Computed values

Task: estimate the PBEsol result for Sr3AlPO3 (P63/mmc).
Answer: shear modulus (Hill average) 27.57 GPa, Young's modulus (Hill average) 69.32 GPa, elastic constant C11 109.2 GPa, elastic constant C12 33.84 GPa and elastic constant C13 17.38 GPa

Q: What does r²SCAN give for TiNbC2 (P-6m2)?
A: The density of states within about 0.2 eV of the Fermi level is 0.281 states/eV per atom, the mean Fermi velocity is 6.082 10⁵ m/s, the Drude plasma energy (mean over directions) is 4.789 eV, the Drude plasma energy (in the basal plane) is 3.634 eV, the Drude plasma energy (along c) is 6.510 eV and the resistivity times mean free path, ρλ (mean over directions) is 13.81 10⁻¹⁶ Ω m².